the reaction MoO2(acac)2(g) + 1/4 O2(g) → Mo(s) + 7/2 CH3CHO(g) + 3 CO(g), acac: acetylacetonate
functional: rev-vdW-DF2
remark: this method missed its lab check, putting depositions too far uphill
reaction energy from total electronic energies: 5.69 eV
Δ_rG at 200 °C, p_i = 1 bar for every gas: 1.04 eV
Δ_rG at 300 °C, p_i = 1 bar for every gas: 0.16 eV
Δ_rG at 400 °C, p_i = 1 bar for every gas: -0.70 eV

reaction 3 Al(CH3CH(CH2)CH3)3(g) + 4 Ti(CH3)Cl3(g) → Al3Ti(s) + 3 TiCl4(g) + 5/2 CH3CH(CH3)CH3(g) + 13/2 CH3C(CH2)CH3(g) + 4 CH4(g)
functional: RPBE//rev-vdW-DF2
remark: this method missed its lab check, putting depositions too far uphill
reaction energy from total electronic energies: -3.42 eV
Δ_rG at 200 °C, p_i = 1 bar for every gas: -9.42 eV
Δ_rG at 300 °C, p_i = 1 bar for every gas: -10.60 eV
Δ_rG at 400 °C, p_i = 1 bar for every gas: -11.76 eV

IrH(PF3)4(g) + 1/6 CH3CH(CH3)OH(g) → Ir(s) + 4 PF3(g) + 1/2 CH4(g) + 1/6 H2O(g)
functional: rev-vdW-DF2
remark: this method missed its lab check, putting depositions too far uphill
reaction energy from total electronic energies: 1.64 eV
Δ_rG at 200 °C, p_i = 1 bar for every gas: -1.21 eV
Δ_rG at 300 °C, p_i = 1 bar for every gas: -1.76 eV
Δ_rG at 400 °C, p_i = 1 bar for every gas: -2.29 eV

reaction 2 Co(Me-amd)2(g) + SiH2Cl2(g) → Co2Si(s) + 2 HMe-amd(g) + 2 CH3NCNCH3(g) + C2H4(g) + 2 HCl(g), HMe-amd: N,N'-dimethylacetamidine, Me-amd: N,N'-dimethylacetamidinate
functional: RPBE//rev-vdW-DF2
remark: this method missed its lab check, putting depositions too far uphill
reaction energy from total electronic energies: 0.22 eV
Δ_rG at 200 °C, p_i = 1 bar for every gas: -2.56 eV
Δ_rG at 300 °C, p_i = 1 bar for every gas: -3.10 eV
Δ_rG at 400 °C, p_i = 1 bar for every gas: -3.64 eV

the reaction Ru(PF3)5(g) → Ru(s) + 5 PF3(g)
functional: optB88-vdW//rev-vdW-DF2
remark: this method missed its lab check, putting depositions too far uphill
reaction energy from total electronic energies: 2.31 eV
Δ_rG at 200 °C, p_i = 1 bar for every gas: -1.15 eV
Δ_rG at 300 °C, p_i = 1 bar for every gas: -1.80 eV
Δ_rG at 400 °C, p_i = 1 bar for every gas: -2.43 eV

the reaction NiCp(NO)(g) + 4 SiH3Cl(g) → NiSi2(s) + 1/3 CpH(g) + 2 SiCl2(g) + 2/3 C2H2(g) + HCN(g) + CO(g) + 19/3 H2(g)
functional: RPBE//rev-vdW-DF2
remark: this method missed its lab check, putting depositions too far uphill
reaction energy from total electronic energies: 3.12 eV
Δ_rG at 200 °C, p_i = 1 bar for every gas: -1.36 eV
Δ_rG at 300 °C, p_i = 1 bar for every gas: -2.18 eV
Δ_rG at 400 °C, p_i = 1 bar for every gas: -3.01 eV

reaction Ru(C6H6)(chd)(g) + 1/3 Si3H8(g) → RuSi(s) + 2 C6H6(g) + 7/3 H2(g), chd: 1,3-cyclohexadiene
functional: r²SCAN+rVV10//rev-vdW-DF2
remark: this method missed its lab check, putting depositions too far uphill
reaction energy from total electronic energies: -2.45 eV
Δ_rG at 200 °C, p_i = 1 bar for every gas: -4.46 eV
Δ_rG at 300 °C, p_i = 1 bar for every gas: -4.83 eV
Δ_rG at 400 °C, p_i = 1 bar for every gas: -5.19 eV

reaction Rh(C2H4)2Cp(g) + 9 HCOOH(g) → Rh(s) + 18 CO(g) + 31/2 H2(g)
functional: optB88-vdW//rev-vdW-DF2
remark: this method missed its lab check, putting depositions too far uphill
reaction energy from total electronic energies: 19.86 eV
Δ_rG at 200 °C, p_i = 1 bar for every gas: 0.52 eV
Δ_rG at 300 °C, p_i = 1 bar for every gas: -2.69 eV
Δ_rG at 400 °C, p_i = 1 bar for every gas: -5.92 eV

reaction Co(iPr-dad)2(g) + 2 SiH3CH3(g) → CoSi2(s) + 8/3 CH3CCH(g) + 2 CH3CN(g) + 2 C2H4(g) + 2 HCN(g) + 26/3 H2(g), iPr-dad: 1,4-diisopropyl-1,4-diazabutadiene
functional: RPBE//rev-vdW-DF2
remark: this method missed its lab check, putting depositions too far uphill
reaction energy from total electronic energies: 9.95 eV
Δ_rG at 200 °C, p_i = 1 bar for every gas: -1.90 eV
Δ_rG at 300 °C, p_i = 1 bar for every gas: -3.97 eV
Δ_rG at 400 °C, p_i = 1 bar for every gas: -6.04 eV

reaction Co(Me-amd)2(g) → Co(s) + 2 CH3NC(CH3)NCH2(g) + H2(g), Me-amd: N,N'-dimethylacetamidinate
functional: rev-vdW-DF2
remark: this method missed its lab check, putting depositions too far uphill
reaction energy from total electronic energies: 1.64 eV
Δ_rG at 200 °C, p_i = 1 bar for every gas: 0.07 eV
Δ_rG at 300 °C, p_i = 1 bar for every gas: -0.19 eV
Δ_rG at 400 °C, p_i = 1 bar for every gas: -0.45 eV

the reaction 3 Pt(MeCp)(CH3)3(g) + 1/2 Si2Cl6(g) → Pt3Si(s) + 3 cyclo[C(CH2)CHCHCHCH](g) + 9/4 C2H4(g) + 9/2 CH4(g) + 3 HCl(g)
functional: RPBE//rev-vdW-DF2
remark: this method missed its lab check, putting depositions too far uphill
reaction energy from total electronic energies: -1.47 eV
Δ_rG at 200 °C, p_i = 1 bar for every gas: -7.96 eV
Δ_rG at 300 °C, p_i = 1 bar for every gas: -9.16 eV
Δ_rG at 400 °C, p_i = 1 bar for every gas: -10.34 eV

reaction 2 NiSi(s) + Si2H6(g) → 2 NiSi2(s) + 3 H2(g)
functional: rev-vdW-DF2
remark: not checked against measurements
reaction energy from total electronic energies: -0.56 eV
Δ_rG at 200 °C, p_i = 1 bar for every gas: -1.57 eV
Δ_rG at 300 °C, p_i = 1 bar for every gas: -1.75 eV
Δ_rG at 400 °C, p_i = 1 bar for every gas: -1.94 eV

the reaction 2 NiCp2(g) + 3/2 SiH3Cl(g) → Ni2Si(s) + 4 CpH(g) + 1/2 SiHCl3(g)
functional: rev-vdW-DF2
remark: this method missed its lab check, putting depositions too far uphill
reaction energy from total electronic energies: -3.73 eV
Δ_rG at 200 °C, p_i = 1 bar for every gas: -4.17 eV
Δ_rG at 300 °C, p_i = 1 bar for every gas: -4.31 eV
Δ_rG at 400 °C, p_i = 1 bar for every gas: -4.43 eV

reaction 3 MoH2Cp2(g) + 2 Si2Cl6(g) → Mo3Si(s) + 3 SiCl4(g) + 6 CpH(g)
functional: optB88-vdW//rev-vdW-DF2
remark: this method missed its lab check, putting depositions too far uphill
reaction energy from total electronic energies: -0.64 eV
Δ_rG at 200 °C, p_i = 1 bar for every gas: -3.55 eV
Δ_rG at 300 °C, p_i = 1 bar for every gas: -4.18 eV
Δ_rG at 400 °C, p_i = 1 bar for every gas: -4.79 eV

reaction Ni(dmap)2(g) + 1/2 Si2Cl6(g) → NiSi(s) + CH3N(CH3)CH2C(CH3)O(g) + CH3NCH2(g) + 3/2 C2H2(g) + 3 HCl(g) + H2O(g), dmap: 1-dimethylamino-2-propoxide
functional: rev-vdW-DF2
remark: this method missed its lab check, putting depositions too far uphill
reaction energy from total electronic energies: 6.63 eV
Δ_rG at 200 °C, p_i = 1 bar for every gas: 1.11 eV
Δ_rG at 300 °C, p_i = 1 bar for every gas: 0.11 eV
Δ_rG at 400 °C, p_i = 1 bar for every gas: -0.89 eV

net ALD reaction MoCl5(g) + 13/4 SiH4(g) → MoSi2(s) + 13/2 H2(g) + 5/4 SiCl4(g)
functional: r²SCAN+rVV10//rev-vdW-DF2
remark: this method missed its lab check, putting depositions too far uphill
reaction energy from total electronic energies: -5.22 eV
Δ_rG at 200 °C, p_i = 1 bar for every gas: -6.87 eV
Δ_rG at 300 °C, p_i = 1 bar for every gas: -7.18 eV
Δ_rG at 400 °C, p_i = 1 bar for every gas: -7.50 eV

the reaction NH3(g) → 3/2 H2(g) + 1/2 N2(g)
functional: RPBE//rev-vdW-DF2
remark: not checked against measurements
reaction energy from total electronic energies: 0.80 eV
Δ_rG at 200 °C, p_i = 1 bar for every gas: -0.05 eV
Δ_rG at 300 °C, p_i = 1 bar for every gas: -0.16 eV
Δ_rG at 400 °C, p_i = 1 bar for every gas: -0.28 eV

reaction HCOOH(g) → 3/4 CO2(g) + 1/4 CH4(g) + 1/2 H2O(g)
functional: rev-vdW-DF2
remark: not checked against measurements
reaction energy from total electronic energies: -0.48 eV
Δ_rG at 200 °C, p_i = 1 bar for every gas: -0.78 eV
Δ_rG at 300 °C, p_i = 1 bar for every gas: -0.84 eV
Δ_rG at 400 °C, p_i = 1 bar for every gas: -0.90 eV

reaction 6 AlH3(N(CH3)3)(g) + 4 Ti(CH3)Cl3(g) → TiAl2(s) + 3 TiCl4(g) + 4 AlH2(CH3)(g) + 6 N(CH3)3(g) + 5 H2(g)
functional: rev-vdW-DF2
remark: this method missed its lab check, putting depositions too far uphill
reaction energy from total electronic energies: 2.46 eV
Δ_rG at 200 °C, p_i = 1 bar for every gas: -3.01 eV
Δ_rG at 300 °C, p_i = 1 bar for every gas: -4.05 eV
Δ_rG at 400 °C, p_i = 1 bar for every gas: -5.08 eV

net ALD reaction TaF5(g) + 13/4 SiH4(g) → TaSi2(s) + 13/2 H2(g) + 5/4 SiF4(g)
functional: r²SCAN+rVV10//rev-vdW-DF2
remark: this method missed its lab check, putting depositions too far uphill
reaction energy from total electronic energies: -3.11 eV
Δ_rG at 200 °C, p_i = 1 bar for every gas: -4.76 eV
Δ_rG at 300 °C, p_i = 1 bar for every gas: -5.07 eV
Δ_rG at 400 °C, p_i = 1 bar for every gas: -5.39 eV

reaction RhH(PF3)4(g) + SiH2Cl2(g) → RhSi(s) + 4 PF3(g) + 1/2 H2(g) + 2 HCl(g)
functional: RPBE//rev-vdW-DF2
remark: this method missed its lab check, putting depositions too far uphill
reaction energy from total electronic energies: 1.38 eV
Δ_rG at 200 °C, p_i = 1 bar for every gas: -2.01 eV
Δ_rG at 300 °C, p_i = 1 bar for every gas: -2.65 eV
Δ_rG at 400 °C, p_i = 1 bar for every gas: -3.28 eV

formation of Si(s) and 2 H2(g) from SiH4(g)
functional: r²SCAN+rVV10//rev-vdW-DF2
remark: not checked against measurements
reaction energy from total electronic energies: -0.18 eV
Δ_rG at 200 °C, p_i = 1 bar for every gas: -0.69 eV
Δ_rG at 300 °C, p_i = 1 bar for every gas: -0.78 eV
Δ_rG at 400 °C, p_i = 1 bar for every gas: -0.88 eV

reaction 3/4 CoSi(s) + SiH3Cl(g) → 3/4 CoSi2(s) + 1/4 SiCl4(g) + 3/2 H2(g)
functional: r²SCAN+rVV10//rev-vdW-DF2
remark: not checked against measurements
reaction energy from total electronic energies: -0.36 eV
Δ_rG at 200 °C, p_i = 1 bar for every gas: -0.69 eV
Δ_rG at 300 °C, p_i = 1 bar for every gas: -0.75 eV
Δ_rG at 400 °C, p_i = 1 bar for every gas: -0.82 eV

reaction Mo(s) + MoO2Cl2(g) → MoCl2(s) + MoO2(s)
functional: r²SCAN+rVV10//rev-vdW-DF2
remark: this method missed its lab check, putting depositions too far uphill
reaction energy from total electronic energies: -2.87 eV
Δ_rG at 200 °C, p_i = 1 bar for every gas: -1.68 eV
Δ_rG at 300 °C, p_i = 1 bar for every gas: -1.44 eV
Δ_rG at 400 °C, p_i = 1 bar for every gas: -1.21 eV

reaction 3 Ir(CH2CHCH2)3(g) + SiH2Cl2(g) → Ir3Si(s) + 9/2 CH3CHCH2(g) + 9/2 CH2CCH2(g) + 2 HCl(g)
functional: rev-vdW-DF2
remark: this method missed its lab check, putting depositions too far uphill
reaction energy from total electronic energies: 1.60 eV
Δ_rG at 200 °C, p_i = 1 bar for every gas: -4.84 eV
Δ_rG at 300 °C, p_i = 1 bar for every gas: -6.07 eV
Δ_rG at 400 °C, p_i = 1 bar for every gas: -7.28 eV

reaction Co(EtCp)2(g) + SiHCl3(g) → CoSi(s) + 2 cyclo[C(CHCH3)CHCHCHCH](g) + 3 HCl(g)
functional: optB88-vdW//rev-vdW-DF2
remark: this method missed its lab check, putting depositions too far uphill
reaction energy from total electronic energies: 3.29 eV
Δ_rG at 200 °C, p_i = 1 bar for every gas: 0.88 eV
Δ_rG at 300 °C, p_i = 1 bar for every gas: 0.44 eV
Δ_rG at 400 °C, p_i = 1 bar for every gas: 0.00 eV

reaction Ti(CH3)2Cp2(g) + 2 SiH2I2(g) → TiSi2(s) + 12/5 CpH(g) + 4/5 H2(g) + 4 HI(g)
functional: RPBE//rev-vdW-DF2
remark: this method missed its lab check, putting depositions too far uphill
reaction energy from total electronic energies: 3.16 eV
Δ_rG at 200 °C, p_i = 1 bar for every gas: 0.20 eV
Δ_rG at 300 °C, p_i = 1 bar for every gas: -0.34 eV
Δ_rG at 400 °C, p_i = 1 bar for every gas: -0.87 eV

reaction 2 Ru(C6H6)(chd)(g) + 3 SiH4(g) → Ru2Si3(s) + 2 C6H6(g) + 6 C2H2(g) + 8 H2(g), chd: 1,3-cyclohexadiene
functional: optB88-vdW//rev-vdW-DF2
remark: this method missed its lab check, putting depositions too far uphill
reaction energy from total electronic energies: 8.56 eV
Δ_rG at 200 °C, p_i = 1 bar for every gas: -0.06 eV
Δ_rG at 300 °C, p_i = 1 bar for every gas: -1.62 eV
Δ_rG at 400 °C, p_i = 1 bar for every gas: -3.20 eV

the reaction Al(CH3)2Cl(g) → 1/6 Al4C3(s) + 1/3 AlCl3(s) + 3/2 CH4(g)
functional: rev-vdW-DF2
remark: this method missed its lab check, putting depositions too far uphill
reaction energy from total electronic energies: -1.28 eV
Δ_rG at 200 °C, p_i = 1 bar for every gas: -1.12 eV
Δ_rG at 300 °C, p_i = 1 bar for every gas: -1.09 eV
Δ_rG at 400 °C, p_i = 1 bar for every gas: -1.06 eV

reaction 2 TaBr5(g) + 11 Al(CH3)3(g) → Ta2Al(s) + 10 Al(CH3)2Br(g) + 13 CH3(g)
functional: optB88-vdW//rev-vdW-DF2
remark: this method missed its lab check, putting depositions too far uphill
reaction energy from total electronic energies: 18.58 eV
Δ_rG at 200 °C, p_i = 1 bar for every gas: 10.68 eV
Δ_rG at 300 °C, p_i = 1 bar for every gas: 9.25 eV
Δ_rG at 400 °C, p_i = 1 bar for every gas: 7.84 eV

reaction Al(CH3CH(CH2)CH3)3(g) + CoCp(CO)2(g) → CoAl(s) + CpH(g) + CH3CH(CH3)CH3(g) + 2 CH3C(CH2)CH3(g) + 2 CO(g)
functional: rev-vdW-DF2
remark: this method missed its lab check, putting depositions too far uphill
reaction energy from total electronic energies: 1.22 eV
Δ_rG at 200 °C, p_i = 1 bar for every gas: -1.84 eV
Δ_rG at 300 °C, p_i = 1 bar for every gas: -2.43 eV
Δ_rG at 400 °C, p_i = 1 bar for every gas: -3.00 eV

the reaction 4 [Al(N(CH3)2)3]2(g) + TaI5(g) → Al3Ta(s) + 5 Al(N(CH3)2)2I(g) + 7 HN(CH3)2(g) + 7 CH3NCH2(g)
functional: optB88-vdW//rev-vdW-DF2
remark: this method missed its lab check, putting depositions too far uphill
reaction energy from total electronic energies: 17.99 eV
Δ_rG at 200 °C, p_i = 1 bar for every gas: 5.15 eV
Δ_rG at 300 °C, p_i = 1 bar for every gas: 2.67 eV
Δ_rG at 400 °C, p_i = 1 bar for every gas: 0.21 eV